First-principles data

With r2SCAN+U+rVV10, we obtain for Br₆Li₂Mo in #148 a magnetic moment per atom of 0.2 μ_B/atom. Calculations on RbTlCaBr6 in P-31c with r2SCAN+rVV10 yield an ab-plane hole mass of 8.8 m₀ and a hole mass parallel to the c-axis of 9.1 m₀. Calculations on La2NiO4 in P42/ncm with r2SCAN+U shifted to the HSE06 gap yield a direct absorption edge (α = 1 μm⁻¹) of 4.39 eV, a calculated absorption edge offset above Eg of 0.94 eV, a direct absorption edge (α = 10 μm⁻¹) of 5.10 eV, an optical absorption coefficient for vertical transitions at a wavelength of 589 nm of 0.00 per μm and a maximum theoretical PV efficiency for a 0.5-micrometer-thick absorber (direct absorption only) of 0.0 %. Calculations on KLiPuBr5 in C2/c with r2SCAN+U yield a calculated Eg^dir of 1.95 eV and a calculated band gap with SOC of 1.80 eV.